zinc blende GaAs [F-43m, cubic], Ni in an interstitial position (Ni_i), charge 0, atom: Ga with 1 Ni at 2.42 Å and 4 As at 2.44 to 2.52 Å, 2.4 Å from the defect by PBEsol ΔSCF on r2SCAN geometries (remark: such values missed their lab check, which had only other elements; one k-point can split like atoms by about 0.3 eV) → core-level Ga 2p binding-energy shift (relative to the perfect crystal) -0.12 eV
clean monoclinic HfO2(001), ordered monolayer of the phosphonic acid C7H9O3P (R-PO(OH)2 → RPO3H* + H*, R = benzyl, H* on a surface anion), areal density 3.79 nm⁻², 2-molecule supercell by optB88-vdW on rev-vdW-DF2 geometries (remark: this kind of calculation missed its lab check; such changes were mostly too negative; the surface may rebuild to a lower form; includes a rearrangement of the surface) → change in work function on coating (the step in the vacuum level, with no band bending) -1.52 eV
the gas-phase protolysis Ta(CH3O)I4 + CH3OH → Ta(CH3O)2I3 + HI by ωB97X-D3(BJ) → activation entropy at 298 K and 1 bar (from separated reactants, singlet path) -172.0 J/(mol K), zero-point contribution to the activation enthalpy (from separated reactants, singlet path) -11.3 kJ/mol
two MoSSe layers sliding from AbA BcB to AbA CaC stacking, the top one S-Mo-Se and the bottom one Se-Mo-S from below, under a normal load of 8 GPa, stacking sequence read from the bottom, uppercase = anion by HSE06-D3(BJ) on r2SCAN+rVV10 geometries (remark: not checked against measurements) → change in the electrostatic potential step (vacuum above minus below) 299.3 mV, switchable 2D polarization (half the magnitude of the change in the vertical dipole per area) 1.325 pC/m
amorphous Ti36Al54O10, melt-quenched by LDA on PBEsol geometries (remark: a learned potential made the glass) → density of states at the Fermi level 0.63 states/(eV atom)
(-111) surface of HfF4, reaction HfH* + F* + SiH4(g) → HfH2* + SiH3F(g) at a top Hf atom (originally bonded to 6 F), 1.78 nm² surface cell by r2SCAN+rVV10 (remark: not checked against measurements) → reaction energy of the ligand's uptake 1.01 eV
amorphous ternary oxide containing indium and gallium in a mole ratio of 2 to 1, O atom (bonded to 2 In and 1 Ga; 3.71 Å from the defect) at interstitial H (charge -1; as H on metal; nearest metals In at 1.9 Å, In at 1.9 Å, Ga at 2.3 Å, In at 3.2 Å and Ga at 3.3 Å) by LAK on r2SCAN geometries (remark: such values missed their lab check; a learned potential made the glass; usually not the lowest form at this charge) → quadrupole coupling C_Q of ¹⁷O 4.09 MHz
polar orthorhombic Hf0.5Zr0.5O2 (space group Pca2_1) with 6.25% of the cations replaced by Sr and 12.5% by Nb, unstressed, one Hf13Zr13Nb4Sr2O64 SQS, uniform polarization inversion, polar → tetragonal → reversed polar by DFT-r2SCAN (remark: not checked against measurements; probably an upper bound) → switching barrier 36.3 meV per formula unit
α-cristobalite SiO2 (101) with silanol number αOH = 4.9 nm⁻² (single silanols), Y atom (bonded to 15 C, and to O of the surface) of intact adsorbed Y(EtCp)3, coverage = 0.61/nm2 by HSE06 ΔSCF on r2SCAN+rVV10 geometries (remark: its lab check passed, but had no case like this; its calibration, in a metal, may not carry over; less sure for a transition metal in a compound) → core-level Y 3d5/2 binding energy (from the vacuum level of the adsorbate-free surface, calibrated to one measured line) 162.09 eV
O vacancy capturing one H in amorphous In-Ge-O (In:Ge = 5:1) by DFT-r2SCAN (remark: a learned potential made the glass; not checked against measurements) → standard deviation over sites of the reaction energy per H of filling the vacancy from H2 gas (charge 0 when empty and +1 when filled, Fermi level at the conduction band minimum) 0.27 eV, standard deviation over sites of the reaction energy per H of filling the vacancy from H2 gas (charge +2 when empty and +1 when filled, Fermi level at the conduction band minimum) 0.40 eV
periclase (MgO), Al–H defect pair (Al_Mg–H_i), charge +1, spin 1/2, about Cs symmetry, nucleus: O with 1 H at 1.97 Å and 6 Mg at 2.06 to 2.18 Å, 1.97 Å from the atom with the most spin by DFT-HSE06 (remark: this charge is never the stable one) → principal ¹⁷O hyperfine value (smallest in size) -52.0 MHz, principal ¹⁷O hyperfine value (middle in size) -52.0 MHz, principal ¹⁷O hyperfine value (largest in size) -102 MHz, core-polarization part of the isotropic ¹⁷O hyperfine coupling 13.0 MHz
near-interface C_O in an a-SiO2/a-InGaZnO4 stack, 1.7 Å into the a-InGaZnO4 from interface 1 by HISS (remark: one site in one model; a metastable level in HSE06; includes a wider rearrangement of the stack; the same calculation in HSE06 missed its lab check) → transition level above valence band of amorphous InGaZnO4 (+3/+2) 2.27 eV